Computed values

crystal; space group; case; method; remark; mean electron effective mass [m_e]; measured
Cs2YAgF6; Fm-3m; +4.5% biaxial strain in the (110) plane, other dimensions held; PBE; -; 0.63; -
ScSbSe2Te; No. 160; -; LDA; -; 1.06; -
ScGa3Al2N6; No. 8; -; optB88-vdW; -; 0.24; -
Cd4TeS3; P-43m; +2.4% uniaxial strain along [111], other dimensions held; PBEsol; -; 0.08; -
ordered Cd0.6Zn0.4S; No. 160; -2% [11-20] uniaxial strain; PBE; -; 0.14; -
ScZnInO4; R3m; +2.25% biaxial strain in the (11-20) plane; PBEsol; -; 0.25; -
WO3; No. 129; -1.5% equibiaxial strain in (100); PBE+SOC; -; 0.24; unstrained WO3 (P21/c): electron mass 0.9 m_e (298 K, approximate value)
CaMg2Bi2; No. 164; +1% equibiaxial strain in (0001); PBE+D3(BJ); -; 0.04; -
YLuTa2O8; No. 5; +2% [010] uniaxial strain; r2SCAN; doubtful; 1.45; -
ordered Hg0.25Zn0.75S; No. 156; -1.5% equibiaxial strain in (0001); mBJ; -; 0.28; -
ordered Ga0.25Al0.75P0.75As0.25; No. 8; -; PBEsol; doubtful; 0.33; -
HfTiO4; P-4m2; at 9 GPa; LDA; -; 0.91; -
PbS; No. 63; -; LDA; -; 0.19; PbS (Fm-3m): electron mass 0.1 m_e
delafossite CuTaN2; -; -; PBE; doubtful; 0.34; -
ZrSiC2; No. 156; -0.8% equibiaxial strain in (0001); r2SCAN; -; 0.73; -
Cu2InScO4; P-3m1; +1.5% biaxial strain in the (11-20) plane; GLLB-SC; -; 0.50; -
Pb2HfTiO6; P4mm; -; PBE; -; 0.80; -
SnSi6C7; No. 160; +3% equibiaxial strain in (0001); r2SCAN; -; 0.39; -
ordered SrZr0.5Ti0.5O3; No. 87; -1.5% [110] uniaxial strain; r2SCAN; doubtful; 0.79; -
YScAl2N4; No. 25; -2.25% biaxial strain in (100), no Poisson relaxation; PBE; -; 0.35; -
Mg3Cd3S4Se2; No. 8; shear strain of +3.38% between the [010] and [001] directions; PBEsol; doubtful; 0.26; -
Na4Br3Cl; Pm-3m; -; SCAN; -; 0.34; -
gray Se; -; +3% biaxial strain in (0001), no Poisson relaxation; rVV10; -; 0.16; -
Se5S; No. 1; +2% [001] uniaxial strain, lateral dimensions fixed; LDA; -; 0.09; -